At the DFT (r2SCAN) level, Ge6SiC (P3m1) (biaxial ε∥ = -1.2%, (0001) plane) shows an electronic density of states near the Fermi level (within about 0.2 eV) of 0.064 states/eV per atom, a strain energy Es of 3.878 meV atom⁻¹ and a mean biaxial stress (tension positive) of -2.558 GPa.

At the LAK level, Ti5Mo3 (P4/mmm) shows an electronic density of states near the Fermi level (within about 0.2 eV) of 1.484 states/eV per atom.

According to PBEsol+D3, LaHgGa2Al4 (P4/mmm) has an electronic density of states near the Fermi level (within about 0.2 eV) of 0.336 states/eV per atom.

According to DFT (PBEsol), Pt7Ge (Fm-3m) (-1% uniaxial strain along [110]) has an electronic density of states near the Fermi level (within about 0.2 eV) of 1.066 states/eV per atom, a strain energy Es of 0.923 meV atom⁻¹ and a σ_uniaxial (tensile > 0) of -1.942 GPa.